First-principles data

At the ωB97M-V/SMD//B3LYP-D4 level, hydrolytic Si–N scission by the acid H3O⁺(aq) in a Si(OH)3-NH2 cluster representing silicon nitride (6 extra explicit H2O, [etchant] = 1 M, associative pathway) (remark: this method missed its lab check; ωB97M-V's Si-N barriers are far below those from measured etch rates) shows a Gibbs free energy barrier at 25 °C (largest rise from the reactants or any preceding minimum) of 24.7 kJ mol⁻¹ and a log10 of the Eyring rate constant per bond (s⁻¹) at 25 °C and 1 M etchant of 8.5.
At the ωB97M-V/SMD//B3LYP-D4 level, aqueous-phase silicon–nitrogen bond scission by HF with H3O⁺ participation in silicon oxynitride modeled as the Si(OSiH3)2(NH2)-NHSiH3 cluster (microsolvated by 3 additional H2O, c(preassociated etchant) = 1 mol/L, associative path) (remark: this method missed its lab check; probably overstates the barrier, as another protonated group would leave first; another path, with a much lower barrier, may be taken instead; ωB97M-V's Si-N barriers are far below those from measured etch rates) shows a Gibbs free energy barrier at 25 °C (largest rise from the reactants or any preceding minimum) of 31.5 kJ mol⁻¹ and a log10(k_Eyring/s⁻¹) per bond at 25 °C with 1 mol/L pre-associated etchant of 7.3.